DFT results

crystal	symmetry	theory	result
Y2Ni3CuSn4	P-4m2	DFT (r2SCAN)	interband ε2 (0.5 eV) 48; interband ε2 (0.75 eV) 32; interband ε2 (1 eV) 19; interband ε2 (1.25 eV) 14; interband ε2 (1.5 eV) 13; interband ε2 (2 eV) 11
Sc6SnP2S3	#12	DFT (r2SCAN)	interband ε2 (3 eV) 8.0; interband ε2 (5 eV) 7.3
LaEuCoH6	F-43m	DFT (r2SCAN)	interband ε2 (0.5 eV) 12; interband ε2 (0.75 eV) 8.5; interband ε2 (1 eV) 8.3; interband ε2 (1.25 eV) 7.3; interband ε2 (1.5 eV) 4.5; interband ε2 (2 eV) 5.7
Hf2IrAl3	P63/mmc	DFT (r2SCAN)	interband ε2 (0.5 eV) 39; interband ε2 (0.75 eV) 29; interband ε2 (1 eV) 27; interband ε2 (1.25 eV) 25; interband ε2 (1.5 eV) 21; interband ε2 (2 eV) 21
intermetallic Ca2Mg2Cu3	#12	DFT (r2SCAN)	interband ε2 (0.5 eV) 114; interband ε2 (0.75 eV) 53; interband ε2 (1 eV) 29; interband ε2 (1.25 eV) 17; interband ε2 (1.5 eV) 11; interband ε2 (2 eV) 7.0
BaCu2Si	Cmcm	DFT (r2SCAN)	interband ε2 (3 eV) 9.2; interband ε2 (5 eV) 5.8
intermetallic Ti2Co2Pt	#127	DFT (r2SCAN)	interband ε2 (0.5 eV) 91; interband ε2 (0.75 eV) 51; interband ε2 (1 eV) 40; interband ε2 (1.25 eV) 33; interband ε2 (1.5 eV) 30; interband ε2 (2 eV) 24
nickel germanide	#194	DFT (r2SCAN)	interband ε2 (3 eV) 9.8; interband ε2 (5 eV) 11